Calculated properties

Compound  System  Theory  Remark  Indium 3d core-level binding energy minus its mean value in the film without defects [eV]
InGaZnO₄ in a low-density amorphous state at 5.24 g/cm³  In atom (with a share of the trapped electrons; neighbours O at 2.08, 2.20, 2.25 and 2.32 Å; nearest metal In at 2.74 Å; 4.47 Å from the defect) at interstitial H (charge -1; as a hydroxyl; nearest metals Zn at 2.5 Å, In at 2.7 Å, In at 2.7 Å, Zn at 3.1 Å and In at 3.3 Å)  LAK ΔSCF on r²SCAN geometries  not checked against measurements; a learned potential made the glass; it may ionize in a larger cell; metals trap two of the electrons, and in HSE06 such forms are almost never as stable as charge +1; includes a lasting rearrangement of the glass; without the cell's charged background, about 0.2 eV higher per unit of positive charge  -0.74